At the MACE-MPA-0 (machine-learned potential) level, BeMn₂Se₂Te in P3m1 (remark: not the ground state; without LO-TO splitting) shows a highest optical phonon frequency at Γ of 488 1/cm.

According to HISS, CsFeI3 in P63/mmc (no spin) has a calculated lowest direct band-gap energy E_dir of 3.823 eV.

At the r²SCAN level, YSc₂InN in P4/mmm ((100) plane strained biaxially by +3%, remaining dimensions unchanged) shows an electronic DOS in a window of about ±0.2 eV centered on the Fermi energy of 0.529 states/eV per atom, a strain energy of 24.67 meV/atom and a mean in-plane stress (negative in compression) of 6.471 GPa.

According to HSE06, LaYCN₂O₂ in P3m1 has a calculated lowest direct band-gap energy E_dir of 5.172 eV.

According to HSE06, WTi₂Si₂C₅ in R3m (at p = 10 GPa) has an electronic DOS in a window of about ±0.2 eV centered on the Fermi energy of 0.188 states/eV per atom.

At the PBEsol level, Tm₃PbSi in Pm3̄m shows a net magnetization of 0.9 μB/atom.

According to MS1, Mo₂Co₄PtGeSi₄ in I4mm has a net magnetization of 0.3 μB/atom.

According to PET-OMat-S (machine-learned potential), Pt2ZnGe2 in P-3m1 has a formation energy per atom of -0.4 eV atom⁻¹.

At the HSE06 level, BaSr4Ca4 in I4/mmm shows an electronic DOS in a window of about ±0.2 eV centered on the Fermi energy of 0.993 states/eV per atom.

According to PBEsol, Mn₂Fe₃Pt₂Ni in Pmm2 (remark: not the ground state; doubtful: it relaxed to a cell whose proportions differ from the given one's by over 8%) has a net magnetization of 1.9 μB/atom.

At the r2SCAN+rVV10 level, Ni₃Au in P6₃/mmc shows a V/N of 12 Å³ per atom.

At the WC level, MgTiBr6 in R-3 shows a hole eff. mass (directional harmonic avg.) of 0.578 m₀, a G_VRH of 18.81 GPa, a VRH Young's modulus of 46.66 GPa, a C11 of 51.06 GPa and a C12 of 14.44 GPa.